Computed values

| compound | symmetry | system | method | remark | substitution energy [eV] |
|---|---|---|---|---|---|
| rhombohedral Y2CS | R-3m, No. 166 | C-site P, 1 in 7 | SevenNet-l3i5+D3(BJ) (machine-learned potential) | - | -2.2 |
| L10 AuCu | P4/mmm | Mo substituting for Au, 1 in 16 | r2SCAN | - | 1.7 |
| monoclinic TiLu2MgO6 | P2_1/c, No. 14 | Ti-site Bi, 1 in 4 | HSE06 | - | 9.2 |
| TiSi2 | P3212 | Mg substituting for Ti, 1 in 9 | BEEF-vdW | doubtful: it includes the strain energy of another functional's geometry | 2.7 |
| rhombohedral HgMnTe2 | R-3m, No. 166 | Hg-site In, 1 in 7 | r2SCAN | doubtful: it relaxed to a cell whose proportions differ from the given one's by over 8% | -0.6 |
| monoclinic Al2InP3 | Cc, No. 9 | P-site As (site 3 of 3), 1 in 24 | PBEsol | - | 0.2 |
| wurtzite BP | - | P-site Cl, 1 in 36 | r2SCAN | - | 5.0 |
| tetragonal Zn4Cu3Ti | P4/mmm, No. 123 | Cu-site Fe (site 3 of 3), 1 in 12 | BEEF-vdW | doubtful: it includes the strain energy of another functional's geometry | 0.9 |
| hexagonal AlNi2Nb | P6_3/mmc, No. 194 | Al-site Zn, 1 in 8 | r2SCAN | - | 0.9 |
| monoclinic Fe2MgO4 | P2/m, No. 10 | Fe-site Ti, 1 in 8 | PBEsol | - | -4.4 |
| cubic Mg2Si | - | Si-site Se, 1 in 16 | SCAN | doubtful: it includes the strain energy of another functional's geometry | -0.9 |
| In3Al3P5As | P1 | Cd substituting for In (site 2 of 3), 1 in 6 | SCAN | doubtful: it includes the strain energy of another functional's geometry | 1.2 |